Calculated properties

According to DFT (PBEsol), the band of the O-H stretch of OH bonded to Si (the higher in wavenumber of 2 such; one mode per cell) at the reacting site after the step O-Hf(C5H5)(NMe2)2* → O-HfH(C5H5)(NMe2)* + MeN=CH2 (earlier: HfCp(NMe2)3 binds at O-H and loses NMe2 as HNMe2) on α-cristobalite SiO2(101) with a single-silanol density of 4.9 nm⁻² (lateral cell size 1.6 nm²) (remark: not checked against measurements; the product may have lower forms; rough, from few k-points) has a total in-plane IR intensity per cell (both components added) of 920 km/mol.